A Ga atom (neighbours O at 1.82, 1.88 and 1.94 Å; H at 1.51 Å; nearest metal Zn at 2.76 Å; 1.51 Å from the defect) at an O vacancy holding two H (charge 0; as two H on metals; the missing O was bonded to 1 In and 2 Ga; nearest metals Ga at 2.1 Å, In at 2.1 Å, Ga at 2.4 Å, Ga at 3.2 Å and In at 3.7 Å) in amorphous multicomponent oxide with In, Ga and Zn cations in a mole ratio of 3:2:1 was studied in r²SCAN (remark: not checked against measurements; a learned potential made the glass; with the core hole its sign may differ), where its initial-state Ga 1s binding-energy shift (relative to its element's mean in the defect-free film) equals 0.04 eV and its initial-state Ga 1s binding-energy shift (relative to the same atom without the defect) equals -0.27 eV.
Within harmonic transition-state theory on rev-vdW-DF2, H2* splitting into 2 H* on Ru(0001) precovered with 3.1 Me-amd per nm² (1.59 nm² cell, Me-amd: N,N'-dimethylacetamidinate) (remark: this method missed its lab check on clean surfaces' barriers; an adsorbed state may be short-lived; no saddle was found on the path) is found to have a log10 of the forward rate constant in s⁻¹ (200 °C) of 12.9, a log10 of the forward rate constant in s⁻¹ (300 °C) of 13.1 and a log10 of the forward rate constant in s⁻¹ (400 °C) of 13.1.
one F atom replacing one O atom in amorphous Ga-Zn oxide (Ga:Zn atomic ratio 1:2) was studied in HSE (remark: a learned potential made the glass; not checked against measurements; some of its traps are shallow in r2SCAN, and may ionise in a larger cell), where its standard deviation over sites of the transition level (+1/-1) equals 0.27 eV.
Within collision-limit rate theory on PBE0-D3(BJ)//ωB97X-D3(BJ), the exchange reaction Sc(C2H5)2Cl(g) + Zn(C2H5)2(g) → Sc(C2H5)3(g) + Zn(C2H5)Cl(g) (remark: not checked against measurements; no saddle was found, and the real rate may be far lower) is found to have a log10 of an upper bound on the rate constant in cm³ molecule⁻¹ s⁻¹ (100 °C, high-pressure limit) of -20.4, a log10 of an upper bound on the rate constant in cm³ molecule⁻¹ s⁻¹ (200 °C, high-pressure limit) of -18.0, a log10 of an upper bound on the rate constant in cm³ molecule⁻¹ s⁻¹ (300 °C, high-pressure limit) of -16.4 and a log10 of an upper bound on the rate constant in cm³ molecule⁻¹ s⁻¹ (400 °C, high-pressure limit) of -15.3.
Within HISS, N on O's site with added H near the interface of amorphous HfO2 on amorphous In2O3 (5.5 Å into the amorphous In2O3 from interface 1) (remark: one site in one model; one charge is only metastable; the glass itself may hold the carrier; the passivant doesn't stay bonded at the defect; includes a wider rearrangement of the stack; an unsure charge correction; the same calculation in HSE06 missed its lab check) is found to have a transition level above valence band of amorphous In2O3 (+4/+2) of 3.32 eV.
Within optB88-vdW on rev-vdW-DF2 geometries, an ordered monolayer of the phosphonic acid C8H19O3P (R-PO(OH)2 → RPO3H* + H*, R = octyl, H* on a surface anion) on clean β-Ga2O3(010) (remark: not checked against measurements; the uncoated surface has a lower, rebuilt form; a small difference, which magnifies errors; at one density or more, protons moved, so the layer isn't quite the equation's product; at one density or more, includes a rearrangement of the surface) is found to have a reaction energy per added molecule (on going from 1.46 to 2.91 per nm², negative if favourable) of -4.0 eV and a reaction energy per added molecule (on going from 2.91 to 4.37 per nm², negative if favourable) of -3.2 eV.
Within r2SCAN+rVV10, the reaction H2O(g) + C2H5* → OH* + C2H6(g) (exchange with a surface group; the molecule's H atom bonds to the surface group's C atom, and the rest of the molecule stays on the surface) at a surface Ga atom on otherwise clean GaN(11-20) (a neighbouring N bears H, 1.14 nm² cell) is found to have a zero-point correction to the activation barrier (from the adsorbed state) of -0.16 eV, a zero-point correction to the transition-state energy (relative to the separated reactants) of -0.03 eV, a zero-point correction to the adsorption energy before reaction of 0.12 eV and a zero-point correction to the reaction energy (from the separated reactants to the separated products) of 0.06 eV.
the reaction Ni(tmeda)Cl2* → Ni(tmeda)Cl* + Cl* on Al-terminated Ni2Al3(10-11) (tmeda: tetramethylethylenediamine) was studied in r2SCAN+rVV10//rev-vdW-DF2 (remark: this method puts whole depositions too far uphill; may be bound too weakly, as this method favours another spin), where its reaction energy (each species adsorbed separately) equals -0.63 eV.
Within GGA-PBEsol, the band of the symmetric Mo-Cl stretch of Cl bonded to Mo (mixed with the skeletal bend at Mo bonded to two Cl and three O; torsion of OH bonded to Si; one mode per cell) at the reacting site after the step O-MoOCl3* + H2O → O-MoOCl2(OH)* + HCl (earlier: MoOCl4 binds at O-H and loses Cl as HCl) on alpha-cristobalite SiO2 (101) surface carrying 4.9 × 10¹⁴ single silanols/cm² (cell area 1.6 nm²) (remark: not checked against measurements; the product may have lower forms; less sure, as it couples to atoms that were held) is found to have an infrared intensity (per cell, field normal to the surface) of 1.7 km/mol.
Within r²SCAN, grain-boundary Nb in fcc Ir, S11 (113)[1-10] symmetric tilt boundary (areal solute density 1/0.86 nm⁻²) (remark: only its sign was checked against measurements) is found to have a Rice-Wang change in the work of separation per solute atom (negative if embrittling) (solute left where the cleavage finds it) of 0.42 eV and a change in the work of separation per area (solute left where the cleavage finds it) of 0.08 J/m².
Within r2SCAN+rVV10, the ligand transfer O* + PCl3 → O-PCl2* + Cl*, which hands Cl to a top Al atom (originally bonded to 3 O) on α-Al2O3 (0001), clean surface (1.37 nm² surface cell) (remark: not checked against measurements; other bonds change too) is found to have a reaction energy (from the separated reactants to the product) of -4.76 eV.
The Si–Te complex (Si_{Ga}–Te_{P}) in 3C-gallium phosphide (charge +1, spin 1/2, about C3v symmetry, nucleus: P with 1 Si at 2.24 Å and 3 Ga at 2.37 to 2.39 Å, 2.24 Å from the atom with the most spin, mean of 3 alike) was studied in HSE (remark: this charge is never the stable one; the isotropic part lacks core polarization), where its isotropic ³¹P hyperfine coupling a equals 198 MHz and its axial ³¹P hyperfine coupling b (A∥ = a + 2b) equals 5.56 MHz.
B migration by the interstitial mechanism in NbSi2 (P6222) (at the highest saddle for diffusion in three dimensions, B next to 1 Si and 1 Nb) was studied in r²SCAN, where its Bader charge of B equals -1.33 e and its Bader volume of B equals 10.9 Å³.
Within HSE, the C–Mg complex (C_{Si}–Mg_{Si}) in 4H-silicon carbide (P63mc) (4H polytype, charge 0, spin 1, on the hexagonal site of Si and the quasi-cubic site of Si, about C1 symmetry, nucleus: Si with 4 C at 1.86 to 1.89 Å, 1.86 Å from the atom with the most spin) (remark: the ground state is unsure) is found to have a net spin on the atom (in its Voronoi cell) of 0.008 electrons, a net s spin on the atom (in its PAW sphere) of -0.004 electrons, a net p spin on the atom (in its PAW sphere) of -0.009 electrons and a net d spin on the atom (in its PAW sphere) of 0.011 electrons.
Within r2SCAN with HSE06 band edges, Zr substituting for Ga in ordered Ga0.25Al0.75P (P-43m) (chemically ordered alloy) (remark: a further charge may be stable; this method missed its lab check) is found to have a highest stable charge of 1 e and a lowest stable charge of 0.00 e.
the surface reaction CH3NC(CH3)NCH_ads → CH3CNCH_ads + CH3N_ads at the Co/Si-terminated (110) surface of CoSi2 was studied in rev-vdW-DF2 (remark: not checked against measurements), where its reaction energy (each species adsorbed separately) equals -0.24 eV.
C on O's site near the interface of amorphous HfO2 on amorphous In3GaZn2O8 (0.5 Å into the amorphous In3GaZn2O8 from interface 1) was studied in TASK (remark: one site in one model; one charge is only metastable; the glass itself may hold the carrier; the defect moves or rebonds away from this site; includes a wider rearrangement of the stack; the same calculation in HSE06 missed its lab check), where its transition level above valence band of amorphous In3GaZn2O8 (+6/+4) equals 2.19 eV.
A Si atom (bonded to 2 O at 1.61 to 1.64 Å, 1 N at 1.70 Å and 1 Si at 2.42 Å; 1.3 Å from the defect's centre; 0.1 Å into the amorphous Si3N4 from the interface) at an O vacancy (charge -1; spin moment 1 μB; 0.3 Å into the amorphous Si3N4 from the interface) in a stack of SiO2 on the Si3N4 substrate was studied in HSE06 ΔSCF (remark: atoms' shifts narrowly missed their lab check; one small model of the interface; the mean of any spin-split line; the carrier is trapped on other atoms nearby; the frozen core made Si's shifts 12% too large in test molecules), where its core-level Si 2p binding-energy shift (relative to the mean line inside the amorphous Si3N4 without the defect) equals -0.59 eV.
Within r2SCAN+rVV10, a CuInP2S6-type monolayer of AgAlP2Se6 (relaxed from a polar start, dipole pointing up) (remark: not checked against measurements; it has no polar well) is found to have a Ag-Se distance (Ag with 6 neighbors) of 2.86 Å and a Al-Se distance (Al with 6 neighbors) of 2.58 Å.
Within HSE, the C–Sc complex (C_{O}–Sc_{Hf}) in monoclinic hafnium oxide (charge 0, spin 1/2, on the O site with 3 Hf at a mean 2.08 Å, about C1 symmetry, nucleus: O with 4 Hf at 2.16 to 2.24 Å, 2.64 Å from the atom with the most spin) is found to have an isotropic ¹⁷O hyperfine coupling a of -14.1 MHz, an axial ¹⁷O hyperfine coupling b (A∥ = a + 2b) of -4.77 MHz, a quadrupole coupling eQVzz/h of ¹⁷O of -0.95 MHz, a field-gradient asymmetry η of 0.68, a net spin on the atom (in its Voronoi cell) of 0.030 electrons and a net s spin on the atom (in its PAW sphere) of 0.002 electrons.
N_O near the a-Al2O3/a-InGaZn4O7 interface (2.3 Å from interface 1 in a-Al2O3, coordinated by 4 Al) was studied in HSE (remark: one site in one model; includes a wider rearrangement of the stack; not converged with the cell's size; its depth differs with its charge; this method missed its lab check), where its effective correlation energy U (charge +3) equals 0.41 eV, its effective correlation energy U (charge +2) equals -0.73 eV and its effective correlation energy U (charge +1) equals 0.17 eV.
A Mg interstitial in tantalum carbide (Fm-3m) was studied in PBEsol on r2SCAN geometries (remark: not checked against measurements), where its solution energy (against bulk Mg) equals 9.96 eV.
The N–vacancy complex (N_{i}–V_{Zr}) in Zr3Al (Pm-3m) was studied in RPBE (remark: not checked against measurements), where its formation energy relative to that of N's most stable site (extreme Zr-rich limit, where a native defect costs no energy) equals 2.15 eV, its formation energy relative to that of N's most stable site (extreme Al-rich limit, where a native defect costs no energy) equals 1.76 eV and its formation energy relative to that of N's most stable site (chemical potentials midway between their two extremes) equals 1.95 eV.
Within r²SCAN, an O atom (bonded to 1 In and 2 Ga; 3.11 Å from the defect) at interstitial H (charge +1; as a hydroxyl; nearest metals Ga at 2.3 Å, Ga at 2.4 Å, Ga at 2.7 Å, Ga at 3.0 Å and Ga at 3.0 Å) in amorphous multicomponent oxide with In, Ga and Zn cations in a mole ratio of 1:4:1 (remark: not checked against measurements; a learned potential made the glass; without the cell's charged background, about 0.2 eV higher per unit of positive charge; with the core hole its sign may differ) is found to have an initial-state O 1s binding-energy shift (relative to its element's mean in the defect-free film) of -0.22 eV and an initial-state O 1s binding-energy shift (relative to the same atom without the defect) of 0.04 eV.